First-principles data

When Li3AlSiO5 (space group Pna21) is calculated with r2SCAN meta-GGA, the strongest Raman line is 879 cm-1, the strongest Raman line percent of area is 11, the strongest Raman line efficiency is 6.7 ×10⁻⁹ per cm per sr, the total Raman efficiency is 63 ×10⁻⁹ per cm per sr and the mean electronic permittivity is 2.60.

When triclinic SrIn(BF4)F2 (space group P1, triclinic) is calculated with r2SCAN+rVV10 and r2SCAN, the strongest Raman line is 774 cm-1, the strongest Raman line percent of area is 17, the strongest Raman line efficiency is 9.6 ×10⁻⁹ per cm per sr, the total Raman efficiency is 57 ×10⁻⁹ per cm per sr and the mean electronic permittivity is 2.37.

We ran r2SCAN meta-GGA on BaAl2GeS6 (space group P1) and found that its strongest Raman line is 317 cm-1, its strongest Raman line percent of area is 30, its strongest Raman line efficiency is 710 ×10⁻⁹ per cm per sr, its total Raman efficiency is 2400 ×10⁻⁹ per cm per sr and its mean electronic permittivity is 4.86.

We ran r2SCAN+rVV10 and r2SCAN on orthorhombic SiNF (space group Pmn21, orthorhombic) and found that its strongest Raman line is 328 cm-1, its strongest Raman line percent of area is 50, its strongest Raman line efficiency is 37 ×10⁻⁹ per cm per sr, its total Raman efficiency is 73 ×10⁻⁹ per cm per sr and its mean electronic permittivity is 2.84.

When tetragonal ordered BeTe0.75Se0.25 (space group P-4m2, tetragonal) is calculated with r2SCAN meta-GGA, the strongest Raman line is 470 cm-1, the strongest Raman line percent of area is 49, the strongest Raman line efficiency is 360 ×10⁻⁹ per cm per sr, the total Raman efficiency is 730 ×10⁻⁹ per cm per sr and the mean electronic permittivity is 6.60.

When triclinic BaCu2GeSeS3 (space group P1, triclinic) is calculated with r2SCAN meta-GGA, the strongest Raman line is 256 cm-1, the strongest Raman line percent of area is 30, the strongest Raman line efficiency is 2400 ×10⁻⁹ per cm per sr, the total Raman efficiency is 8100 ×10⁻⁹ per cm per sr and the mean electronic permittivity is 6.17.

We ran r2SCAN meta-GGA on Sr2Ta2O7 (space group Cmcm) and found that its strongest Raman line is 829 cm-1, its strongest Raman line percent of area is 30, its strongest Raman line efficiency is 280 ×10⁻⁹ per cm per sr, its total Raman efficiency is 920 ×10⁻⁹ per cm per sr and its mean electronic permittivity is 4.12.

When defect chalcopyrite zinc aluminum telluride is calculated with r2SCAN+rVV10 and r2SCAN, the strongest Raman line is 106 cm-1, the strongest Raman line percent of area is 60, the strongest Raman line efficiency is 3900 ×10⁻⁹ per cm per sr, the total Raman efficiency is 6500 ×10⁻⁹ per cm per sr and the mean electronic permittivity is 7.37.

We ran r2SCAN meta-GGA on tetragonal BeZnGe2As4 (space group I-4, tetragonal) and found that its strongest Raman line is 474 cm-1, its strongest Raman line percent of area is 23, its strongest Raman line efficiency is 7200 ×10⁻⁹ per cm per sr, its total Raman efficiency is 32000 ×10⁻⁹ per cm per sr and its mean electronic permittivity is 12.16.

When orthorhombic ordered Sr0.75Ca0.25O (space group Cmmm, orthorhombic) is calculated with r2SCAN meta-GGA, the strongest Raman line is 422 cm-1, the strongest Raman line percent of area is 89, the strongest Raman line efficiency is 2.6 ×10⁻⁹ per cm per sr, the total Raman efficiency is 2.9 ×10⁻⁹ per cm per sr and the mean electronic permittivity is 3.53.

When tetragonal double perovskite barium holmium tantalate is calculated with r2SCAN meta-GGA, the strongest Raman line is 101 cm-1, the strongest Raman line percent of area is 25, the strongest Raman line efficiency is 45 ×10⁻⁹ per cm per sr, the total Raman efficiency is 180 ×10⁻⁹ per cm per sr and the mean electronic permittivity is 4.28.

When brownmillerite Sr2In2O5 (space group Ima2) is calculated with r2SCAN meta-GGA, the strongest Raman line is 634 cm-1, the strongest Raman line percent of area is 51, the strongest Raman line efficiency is 220 ×10⁻⁹ per cm per sr, the total Raman efficiency is 440 ×10⁻⁹ per cm per sr and the mean electronic permittivity is 3.86.

When monoclinic BaSrCaWO6 (space group Cm, monoclinic) is calculated with r2SCAN meta-GGA, the strongest Raman line is 824 cm-1, the strongest Raman line percent of area is 32, the strongest Raman line efficiency is 160 ×10⁻⁹ per cm per sr, the total Raman efficiency is 490 ×10⁻⁹ per cm per sr and the mean electronic permittivity is 4.08.

We ran r2SCAN meta-GGA on orthorhombic Ag2HgSiS4 (space group Pmn21, orthorhombic) and found that its strongest Raman line is 260 cm-1, its strongest Raman line percent of area is 19, its strongest Raman line efficiency is 1300 ×10⁻⁹ per cm per sr, its total Raman efficiency is 6800 ×10⁻⁹ per cm per sr and its mean electronic permittivity is 6.65.

We ran r2SCAN+rVV10 and r2SCAN on monoclinic Ga3AsTe2Se (space group Cm, monoclinic) and found that its strongest Raman line is 97 cm-1, its strongest Raman line percent of area is 26, its strongest Raman line efficiency is 5000 ×10⁻⁹ per cm per sr, its total Raman efficiency is 19000 ×10⁻⁹ per cm per sr and its mean electronic permittivity is 9.51.

We ran r2SCAN meta-GGA on monoclinic MgP4 (magnesium tetraphosphide) (space group P21/c, monoclinic) and found that its strongest Raman line is 396 cm-1, its strongest Raman line percent of area is 48, its strongest Raman line efficiency is 3400 ×10⁻⁹ per cm per sr, its total Raman efficiency is 7000 ×10⁻⁹ per cm per sr and its mean electronic permittivity is 9.12.

When BiCuPtS3 (space group P212121) is calculated with r2SCAN meta-GGA, the strongest Raman line is 58 cm-1, the strongest Raman line percent of area is 18, the strongest Raman line efficiency is 73000 ×10⁻⁹ per cm per sr, the total Raman efficiency is 410000 ×10⁻⁹ per cm per sr and the mean electronic permittivity is 17.23.

We ran r2SCAN meta-GGA on trigonal K3Nb3O6(BO3)2 (space group P31m, trigonal) and found that its strongest Raman line is 585 cm-1, its strongest Raman line percent of area is 22, its strongest Raman line efficiency is 660 ×10⁻⁹ per cm per sr, its total Raman efficiency is 3000 ×10⁻⁹ per cm per sr and its mean electronic permittivity is 4.08.

We ran r2SCAN meta-GGA on tetragonal MgAs2 (space group I4122, tetragonal) and found that its strongest Raman line is 214 cm-1, its strongest Raman line percent of area is 39, its strongest Raman line efficiency is 12000 ×10⁻⁹ per cm per sr, its total Raman efficiency is 31000 ×10⁻⁹ per cm per sr and its mean electronic permittivity is 9.33.

When orthorhombic ordered Mg0.75Zn0.25O (space group Cmmm, orthorhombic) is calculated with r2SCAN meta-GGA, the strongest Raman line is 578 cm-1, the strongest Raman line percent of area is 31, the strongest Raman line efficiency is 6.9 ×10⁻⁹ per cm per sr, the total Raman efficiency is 23 ×10⁻⁹ per cm per sr and the mean electronic permittivity is 3.35.

We ran r2SCAN meta-GGA on tetragonal La2Pd2O5 (space group P42/m, tetragonal) and found that its strongest Raman line is 491 cm-1, its strongest Raman line percent of area is 27, its strongest Raman line efficiency is 510 ×10⁻⁹ per cm per sr, its total Raman efficiency is 1800 ×10⁻⁹ per cm per sr and its mean electronic permittivity is 6.57.

Experiment gives AlP (sphalerite, F-43m) an electronic permittivity of 7.5 (derived from refractive index measurements). We ran r2SCAN meta-GGA on wurtzite aluminum monophosphide and found that its strongest Raman line is 433 cm-1, its strongest Raman line percent of area is 53, its strongest Raman line efficiency is 120 ×10⁻⁹ per cm per sr, its total Raman efficiency is 220 ×10⁻⁹ per cm per sr and its mean electronic permittivity is 7.38.

When CaZnOS (space group Cmc21) is calculated with r2SCAN meta-GGA, the strongest Raman line is 100 cm-1, the strongest Raman line percent of area is 18, the strongest Raman line efficiency is 25 ×10⁻⁹ per cm per sr, the total Raman efficiency is 140 ×10⁻⁹ per cm per sr and the mean electronic permittivity is 4.31.

We ran r2SCAN meta-GGA on monoclinic CaScAlSiO6 (space group C2, monoclinic) and found that its strongest Raman line is 324 cm-1, its strongest Raman line percent of area is 12, its strongest Raman line efficiency is 14 ×10⁻⁹ per cm per sr, its total Raman efficiency is 120 ×10⁻⁹ per cm per sr and its mean electronic permittivity is 3.17.

When pyrargyrite silver orthothioantimonite is calculated with r2SCAN meta-GGA, the strongest Raman line is 319 cm-1, the strongest Raman line percent of area is 34, the strongest Raman line efficiency is 4700 ×10⁻⁹ per cm per sr, the total Raman efficiency is 14000 ×10⁻⁹ per cm per sr and the mean electronic permittivity is 7.90.

We ran r2SCAN+rVV10 and r2SCAN on tetragonal AuInTe2 (space group I-42m, tetragonal) and found that its strongest Raman line is 114 cm-1, its strongest Raman line percent of area is 37, its strongest Raman line efficiency is 9700 ×10⁻⁹ per cm per sr, its total Raman efficiency is 26000 ×10⁻⁹ per cm per sr and its mean electronic permittivity is 8.61.

When LuTa7O19 (space group P-6c2) is calculated with r2SCAN meta-GGA, the strongest Raman line is 88 cm-1, the strongest Raman line percent of area is 25, the strongest Raman line efficiency is 290 ×10⁻⁹ per cm per sr, the total Raman efficiency is 1200 ×10⁻⁹ per cm per sr and the mean electronic permittivity is 5.06.

When tetragonal Tl2HgSiSe4 (space group I-42m, tetragonal) is calculated with r2SCAN+rVV10 and r2SCAN, the strongest Raman line is 113 cm-1, the strongest Raman line percent of area is 44, the strongest Raman line efficiency is 4300 ×10⁻⁹ per cm per sr, the total Raman efficiency is 10000 ×10⁻⁹ per cm per sr and the mean electronic permittivity is 8.63.

When monoclinic yttrium oxytungstate is calculated with r2SCAN meta-GGA, the strongest Raman line is 834 cm-1, the strongest Raman line percent of area is 32, the strongest Raman line efficiency is 290 ×10⁻⁹ per cm per sr, the total Raman efficiency is 920 ×10⁻⁹ per cm per sr and the mean electronic permittivity is 4.48.

We ran r2SCAN meta-GGA on rhombohedral ZnGaPS (space group R3m, rhombohedral) and found that its strongest Raman line is 361 cm-1, its strongest Raman line percent of area is 33, its strongest Raman line efficiency is 170 ×10⁻⁹ per cm per sr, its total Raman efficiency is 510 ×10⁻⁹ per cm per sr and its mean electronic permittivity is 7.25.

When Sn4OF6 (space group P212121) is calculated with r2SCAN meta-GGA, the strongest Raman line is 369 cm-1, the strongest Raman line percent of area is 10, the strongest Raman line efficiency is 64 ×10⁻⁹ per cm per sr, the total Raman efficiency is 640 ×10⁻⁹ per cm per sr and the mean electronic permittivity is 3.42.

When tetragonal AgCd2GaS4 (space group I-42m, tetragonal) is calculated with r2SCAN meta-GGA, the strongest Raman line is 249 cm-1, the strongest Raman line percent of area is 42, the strongest Raman line efficiency is 930 ×10⁻⁹ per cm per sr, the total Raman efficiency is 2200 ×10⁻⁹ per cm per sr and the mean electronic permittivity is 5.80.